| crystal | case | functional | distance from Hf to its nearest bonded O neighbour [angstrom] | largest bonded Hf–O distance [angstrom] | r(Hf_surf–S_ads) [angstrom] |
|---|---|---|---|---|---|
| hydroxylated ($\bar{1}$11) surface of monoclinic HfO$_2$ with 2.3 terminal and 2.3 bridging OH groups per nm² | surface Hf atom (bonded to 6 O, and to S of the adsorbate; 1.8 Å below the adsorbate-free surface's top heavy atom) beside intact adsorbed HexSH, coverage 0.76 per nm² | r²SCAN+rVV10 | 2.04 | 2.25 | 2.82 |